Calculations on a Si dangling bond (backed by two Si and one O) with Al in place of the Si near the interface of SiO2 on Si0.75Ge0.25(001) strained to Si (Si₀.₇₅Ge₀.₂₅ side of interface 2, d = 0.8 Å) with hybrid DFT (HSE06) (remark: one site in one model; a hybrid's energy for a metal is a doubtful reference; not checked against measurements) yield a passivation reaction energy (negative if exothermic) exchanging atoms with fcc Al and Si (Fermi level at mid-gap of Si0.75Ge0.25) of -1.22 eV.